First-principles data

Calculations on ScPd6Si4 (P-6m2, No. 187) with r2SCAN yield a modulus of elasticity in shear of 55 GPa and a Young's modulus of 150 GPa. Calculations on ZrPtZn (Cmcm, No. 63) with r2SCAN yield a modulus of elasticity in shear of 52 GPa and a Young's modulus of 140 GPa. With r2SCAN, we obtain for beryllium sulfate (I-4, No. 82) a modulus of elasticity in shear of 37 GPa and a Young's modulus of 83 GPa. Calculations on MgCr2O4 (Cmcm) with r2SCAN+U yield a modulus of elasticity in shear of 105 GPa and a Young's modulus of 268 GPa.